Calculations on orthorhombic TaRhPt2 (space group Pmmn) (element: Ta) with GGA-PBE yield a field gradient Vzz at Ta of 7.96 10²¹ V/m², an asymmetry η of the gradient at Ta of 0.15, a quadrupole coupling of ¹⁸¹Ta of 610.23 MHz and a frequency of ¹⁸¹Ta's highest NQR line of 130.48 MHz.